{"compound": "Ta2NbSi6", "space_group": "C222", "system": "(001) surface, 6.6 Å film", "method": "r2SCAN+rVV10", "N(E) within ~0.2 eV of EF [states/eV per atom]": 0.797}
{"compound": "TaSiC₂(112̄0)", "space_group": "R3m", "system": "d_slab = 4.8 Å", "method": "r²SCAN", "N(E) within ~0.2 eV of EF [states/eV per atom]": 0.245}
{"compound": "Fe2Ni", "system": "(10-10) film, about 10 Å thick ({211} on the underlying cubic axes)", "method": "GGA-PBE", "N(E) within ~0.2 eV of EF [states/eV per atom]": 1.055, "spin polarisation of the electronic states near the Fermi level [%]": -63.22, "maximum local spin moment [Bohr magnetons]": 2.815}
{"compound": "TaMoN₂", "space_group": "P3̄m1", "method": "GGA-PBE", "N(E) within ~0.2 eV of EF [states/eV per atom]": 0.402, "mean magnitude of the group velocity on the Fermi surface [10⁵ m/s]": 6.009}